Calculated properties

1. NaUI4 (C2/m, monoclinic): r2SCAN+rVV10 minimum U–I interatomic distance 3.09 Å, minimum Na–I interatomic distance 3.17 Å
2. Rb6H2I3Br (C2/m): r2SCAN+rVV10 minimum Rb–H interatomic distance 3.17 Å, minimum Rb–Br interatomic distance 3.38 Å, minimum Rb–I interatomic distance 3.51 Å